DFT results

r2SCAN predicts that bromine hopping between interstitial positions in hafnon (hafnium silicate) (path: the lowest for long-range travel along one line, charge +1) (remark: a rival form or path lies close; not checked against measurements) has a ΔP$_{min}$, lowest principal value of the transition-state elastic dipole tensor less the orientational average of the ground-state one (P > 0 for expansion) of -6.9 eV, a ΔP$_2$ (ΔP$_1$ ≤ ΔP$_2$ ≤ ΔP$_3$), principal values of the saddle-point elastic dipole minus the orientation-averaged ground-state dipole, positive = expansive of 0.3 eV and a max. principal value of the migration dipole tensor, transition state minus orientational average of the ground state (> 0 for expansion) of 20.0 eV.

PBEsol predicts that manganese hopping between interstitial positions in sphalerite (zinc sulfide) (path: the lowest for long-range travel, charge +2) (remark: not checked against measurements) has a ΔP$_{min}$, lowest principal value of the transition-state elastic dipole tensor less the orientational average of the ground-state one (P > 0 for expansion) of -0.9 eV, a ΔP$_2$ (ΔP$_1$ ≤ ΔP$_2$ ≤ ΔP$_3$), principal values of the saddle-point elastic dipole minus the orientation-averaged ground-state dipole, positive = expansive of 2.1 eV and a max. principal value of the migration dipole tensor, transition state minus orientational average of the ground state (> 0 for expansion) of 2.1 eV.